1. Li<sub>2</sub>CaAg<sub>2</sub>Sb<sub>2</sub> in R-3m: r²SCAN density of states within about 0.2 eV of the Fermi level 0.114 states/eV per atom
2. CoPtSi in P4/nmm, -2.25% strain along the [001] axis, no transverse cell relaxation: r²SCAN density of states within about 0.2 eV of the Fermi level 0.637 states/eV per atom, energy relative to the unstrained cell 8.298 meV/atom, uniaxial stress, positive in tension -9.556 GPa
3. full-Heusler HfNi2Sn in Fm-3m: LDA density of states within about 0.2 eV of the Fermi level 0.507 states/eV per atom, mean Fermi velocity 4.085 10⁵ m/s, shear modulus (Hill average) 56.80 GPa, Young's modulus (Hill average) 154.6 GPa, elastic constant C11 226.2 GPa, elastic constant C12 164.8 GPa
4. Mn<sub>2</sub>IrAl<sub>2</sub>B<sub>2</sub> in Cmmm: GGA-PBEsol density of states within about 0.2 eV of the Fermi level 0.502 states/eV per atom, spin polarisation near the Fermi level 44.23 %, largest spin moment on one atom 0.508 μB
5. BaSrHg<sub>2</sub>Sb<sub>2</sub> in P-3m1: vdW-DF-cx density of states within about 0.2 eV of the Fermi level 0.372 states/eV per atom
6. tetragonal Co$_2$P$_2$Sm in I4/mmm, No. 139, uniaxial strain ∥ [001]: +0.8%: BEEF-vdW density of states within about 0.2 eV of the Fermi level 1.658 states/eV per atom, spin polarisation near the Fermi level 71.71 %, largest spin moment on one atom 5.416 μB, energy relative to the unstrained cell 0.098 meV/atom, uniaxial stress, positive in tension 0.349 GPa
7. MoPdPt in Cmmm: GGA-PBEsol density of states within about 0.2 eV of the Fermi level 0.786 states/eV per atom, shear modulus (Hill average) 118.2 GPa, Young's modulus (Hill average) 307.8 GPa, Poisson's ratio (Hill average) 0.302, longitudinal speed of sound in a polycrystal 5.289 km/s, transverse speed of sound in a polycrystal 2.819 km/s
8. FePt<sub>2</sub>Pd in Pmmm: vdW-DF-cx density of states within about 0.2 eV of the Fermi level 0.944 states/eV per atom, mean Fermi velocity 3.655 10⁵ m/s, spin polarisation near the Fermi level -3.49 %, largest spin moment on one atom 3.106 μB
9. AsTe in Fm-3m, -1% uniaxial strain parallel to [001]: OFR2 density of states within about 0.2 eV of the Fermi level 0.495 states/eV per atom, mean Fermi velocity 15.27 10⁵ m/s, energy relative to the unstrained cell 1.133 meV/atom, uniaxial stress, positive in tension -1.521 GPa
10. Sc<sub>4</sub>PdPt<sub>2</sub>Ga in R-3m, +1.5% uniaxial strain parallel to [0001]: LDA density of states within about 0.2 eV of the Fermi level 0.616 states/eV per atom
11. Mo2Co3Ni3 in P-6m2, on the lattice of Mo2Ru3Ni3: GGA-PBEsol density of states within about 0.2 eV of the Fermi level 1.148 states/eV per atom
12. SnSi<sub>5</sub>C<sub>2</sub> in Pmm2: vdW-DF-cx density of states within about 0.2 eV of the Fermi level 0.286 states/eV per atom
13. TaTi<sub>4</sub>W<sub>5</sub> in P4/mmm: LDA density of states within about 0.2 eV of the Fermi level 1.357 states/eV per atom
14. Hf<sub>2</sub>WAl<sub>2</sub>Ga in C2/m, +6.75% shear, axes [001] and [010]: GGA-PBEsol density of states within about 0.2 eV of the Fermi level 0.635 states/eV per atom, energy relative to the unstrained cell 20.48 meV/atom, shear stress 5.604 GPa
15. Ta<sub>2</sub>Cu<sub>3</sub> in P4/nmm: GGA-PBEsol density of states within about 0.2 eV of the Fermi level 0.743 states/eV per atom
16. YRu in Pm-3m, -1.5% uniaxial strain parallel to [111]: M11-L density of states within about 0.2 eV of the Fermi level 0.582 states/eV per atom, mean Fermi velocity 7.754 10⁵ m/s
17. CaCu in P63/mmc, on the lattice of SrCu: optPBE-vdW density of states within about 0.2 eV of the Fermi level 0.605 states/eV per atom
18. FeCo<sub>3</sub>Pd<sub>3</sub> in Imm2, external pressure of 12 GPa: v2-sregTM density of states within about 0.2 eV of the Fermi level 0.659 states/eV per atom, spin polarisation near the Fermi level -63.17 %, largest spin moment on one atom 2.831 μB
19. ZrTi<sub>2</sub>C<sub>3</sub> in Immm, +1.2% shear, axes [100] and [001]: GGA-PBEsol density of states within about 0.2 eV of the Fermi level 0.153 states/eV per atom, energy relative to the unstrained cell 0.984 meV/atom, shear stress 2.416 GPa
20. LiMoPO in Pmma, (100) plane strained biaxially by +2.4%: OFR2 density of states within about 0.2 eV of the Fermi level 0.653 states/eV per atom, energy relative to the unstrained cell 8.681 meV/atom, mean in-plane stress, positive in tension 3.852 GPa
21. Sc<sub>2</sub>Ti<sub>2</sub>PSb in I4mm: GGA-PBEsol density of states within about 0.2 eV of the Fermi level 1.010 states/eV per atom
22. Ta2Ru in C2/m, +2.4% uniaxial strain along [100]: TM density of states within about 0.2 eV of the Fermi level 0.659 states/eV per atom
23. rhombohedral P, +1% uniaxial strain parallel to [1-100]: r²SCAN density of states within about 0.2 eV of the Fermi level 0.131 states/eV per atom
24. TiAlN<sub>2</sub> in R-3m: SCAN density of states within about 0.2 eV of the Fermi level 0.324 states/eV per atom, mean Fermi velocity 5.066 10⁵ m/s
25. VPt<sub>7</sub> in Fm-3m: GGA-PBEsol density of states within about 0.2 eV of the Fermi level 1.412 states/eV per atom, spin polarisation near the Fermi level 27.56 %, largest spin moment on one atom 1.232 μB
26. SrPdAuAsSb in P4/nmm: HSE density of states within about 0.2 eV of the Fermi level 0.292 states/eV per atom
27. MgScIr<sub>4</sub> in F-43m: HSE12s density of states within about 0.2 eV of the Fermi level 0.670 states/eV per atom
28. IrSnTe4 in P2/m: rVV10 density of states within about 0.2 eV of the Fermi level 0.425 states/eV per atom, shear modulus (Hill average) 24.61 GPa, Young's modulus (Hill average) 63.30 GPa, Poisson's ratio (Hill average) 0.286, longitudinal speed of sound in a polycrystal 3.232 km/s, transverse speed of sound in a polycrystal 1.769 km/s
29. Ni2AuCuIn2 in P3m1: GGA-PBEsol density of states within about 0.2 eV of the Fermi level 0.483 states/eV per atom
30. BaHfPd2Sb2 in P-3m1: GGA-PBEsol density of states within about 0.2 eV of the Fermi level 0.378 states/eV per atom
31. Ti<sub>3</sub>NbCN<sub>2</sub> in Imm2, fixed Hf<sub>3</sub>NbCN<sub>2</sub> cell: r²SCAN density of states within about 0.2 eV of the Fermi level 0.597 states/eV per atom
32. CrCu7 in Fm-3m: vdW-DF2 density of states within about 0.2 eV of the Fermi level 0.356 states/eV per atom, spin polarisation near the Fermi level -27.94 %, largest spin moment on one atom 3.552 μB